| Formula | Space group | Functional | Remark | Highest zone-center phonon [cm-1] |
|---|---|---|---|---|
| AlHg3La | I4mm | PBEsol | without LO-TO splitting | 308 |